First-principles data

Crystal	Space group	Case	Method	Energy relative to the unstrained cell [meV/atom]	Mean in-plane stress, positive in tension [GPa]
monoclinic GaB4P5	Cm	-1.2% biaxial strain in the (001) plane	PBEsol	4.034	-4.143